DFT results

- interstitial O near the interface of amorphous HfO2 on amorphous In3GaZn2O8, 5.8 Å into the amorphous In3GaZn2O8 from interface 2, bonded to 1 O at charge +2, bonded to 1 Ga + 2 In + 1 Zn at charge -2: HSE06 (remark: one site in one model; a metastable level; the glass itself may hold the carrier; the defect moves or rebonds away from this site; not converged with the cell's size; this method missed its lab check) vertical CTL (-1 → -2) referenced to the VBM of a-In<sub>3</sub>GaZn<sub>2</sub>O<sub>8</sub> 3.11 eV, E<sub>rel</sub> (q: -1 → -2, after the vertical transition) 1.74 eV, 1D configuration coordinate offset ΔQ, charge states -1/-2 4.7 amu^½ Å
- an O vacancy near the interface of amorphous Al2O3 on amorphous In3GaZn2O8, 0.6 Å into the amorphous In3GaZn2O8 from interface 2, at a site bonded to 1 Al + 1 Ga + 1 In: HSE06 (remark: one site in one model; one charge is only metastable; the glass itself may hold the carrier; this method missed its lab check; includes rebonding) vertical CTL (0 → +1) referenced to the VBM of a-In<sub>3</sub>GaZn<sub>2</sub>O<sub>8</sub> 0.79 eV, E<sub>rel</sub> (q: 0 → +1, after the vertical transition) 1.50 eV, 1D configuration coordinate offset ΔQ, charge states +1/0 11.8 amu^½ Å